Calculated properties

C20H28CoNa2O26 (1 1 0) surface (P-1), HO3 termination above CH5O
functional: r2SCAN+U+rVV10
outward displacement of the outermost H atoms relative to the slab centre: -0.09 Å